At the r²SCAN level, one hydrogen atom introduced into the amorphous Cu₆₀Zr₄₀ structure (energetically preferred site, mean of the cells) (remark: a learned potential made the glass) shows a distance from H to the nearest host atom of 2.05 Å and a H coordination number of 4.